According to LDA (VWN), 6R-TaS2 [R3m] (started as R3m (form 2)) (remark: doubtful: it includes the strain energy of another functional's geometry) has an energy relative to the trigonal prismatic (2H) structure of 3.38 meV/atom. According to WC, WTe2 [Pnma] (remark: doubtful: it includes the strain energy of another functional's geometry) has an energy relative to the trigonal prismatic (2H) structure of -16.01 meV/atom. At the LDA level, TaSe2 [R-3m] (remark: doubtful: it includes the strain energy of another functional's geometry) shows an energy relative to the trigonal prismatic (2H) structure of 21.68 meV/atom. According to r2SCAN, WS2 [P-3m1] (remark: doubtful: it includes the strain energy of another functional's geometry) has an energy relative to the trigonal prismatic (2H) structure of 326.1 meV/atom.